Simulation summary

crystal, symmetry, case, theory, remark, result, lab value
tetranickel nitride, "P4̄3m, no. 215", +2% equibiaxial strain in (001), PBEsol, -, mass density 8.011 g/cm^3; mean nearest-neighbour distance 1.734 Å; minimum first-shell distance around Ni 1.734 Å; distance from nickel to the furthest atom in its first coordination sphere 1.734 Å; out-of-plane strain ε⊥ for the (001) orientation -3.848 %, -
ordered Cd₀.₈Zn₀.₂Te, "Cm, no. 8", -1.5% equibiaxial strain in (001), PBE, -, theoretical smallest direct gap 0.834 eV, "Cd0.8Zn0.2Te (alloy, F-43m): optical gap 1.57 eV (300 K, transmission cut-on energy, optical transmission)"
MoRu, "P3̄m1, no. 164", -, r2SCAN, -, a-axis length 2.734 Å; c lattice constant 18.23 Å; mass density 11.09 g/cm^3; mean nearest-neighbour distance 2.681 Å, -
ClCrP, -, two-dimensional crystal, PBE, -, magnetization M 0.7 μ_B/atom, -
BO₆VZn₂, "R3, no. 146", -, HSE03, -, theoretical electronic band gap 3.6 eV, -
BPt₃Y, "Pm3̄m, no. 221", in the YRh₃B lattice, PBE, -, D(E) averaged from about 0.2 eV below to about 0.2 eV above EF 0.566 states/eV per atom, -
zinc-blende InP, F-43m, -, PBEsol, -, "Poisson's ratio from the Hill-averaged bulk and shear moduli 0.293; theoretical Vickers hardness (Hv, empirical model) 4.874 GPa; vL (polycrystal) 4.800 km s⁻¹; shear sound speed (polycrystalline) 2.599 km s⁻¹; ΘD (elastic) 294.0 K", "Poisson's ratio 0.36, microindentation hardness 430 kgf/mm² (zinc blende, 20 g load, PMT-3 microhardness tester), longitudinal speed of sound 5.13 km/s, transverse speed of sound 3.08 km/s, Debye temperature 420 K"
BiSb₅Se₃Te₆, -, two-dimensional crystal, PBEsol, -, a-axis length 4.174 Å; lattice parameter b 21.73 Å; mean nearest-neighbour distance 2.970 Å; vertical distance between the top and bottom atoms 7.107 Å; minimum first-shell distance around Se 2.985 Å; distance from selenium to the furthest atom in its first coordination sphere 3.042 Å, -
ordered ZrS₁.₅Se₀.₅, "P3̄m1, no. 164", -, PBE+D3(BJ), -, me* 0.55 mₑ, -
GaGe₂SbTe₅, "P3m1, no. 156", "+3% biaxial strain in (0001), no Poisson relaxation", PBEsol, doubtful, D(E) averaged from about 0.2 eV below to about 0.2 eV above EF 0.256 states/eV per atom, -
MoSeTe, "P6₃mc, no. 186", -, rev-vdW-DF2, -, mass density 7.355 g/cm^3; mean nearest-neighbour distance 2.610 Å, -
PdAu, R-3m, -, EAM (force field), -, V/N 16 A^3/atom, -
ordered RbCaAs₀.₅Sb₀.₅, "P4mm, no. 99", -, PBEsol+D3(BJ), doubtful, hole conductivity effective mass (directional harmonic mean) 1.031 mₑ, -
ClPZn₂, "P3m1, no. 156", +2% equibiaxial strain in (0001), HSE06, -, theoretical smallest direct gap 0.499 eV, -
TiZrVSi6, P2, -, PBEsol, -, V/N 14 A^3/atom, -
AlIn2GaAs4, P-42m, +1.6% uniaxial strain along [001], r2SCAN, -, average transverse strain -0.521 %, -